DFT results

Within HISS, N on O's site in monoclinic HfO2 (P21/c) (on the O site with 3 Hf neighbours at a mean 2.08 Å, net spin 0 μB at charge +5 and 1 μB at charge +4) (remark: it has rearranged away from the named sites; an unsure charge correction) is found to have a mass-weighted displacement ΔQ between the charge states (+5/+4) of 2.83 amu^½ Å and a largest displacement of an atom between the charge states (+5/+4) of 0.24 Å.